First-principles data

Compound; Space group; Functional; Formation enthalpy [eV/atom]
tetragonal Ir2AgP2Cl; I4/mmm; DFT (PBEsol); -0.45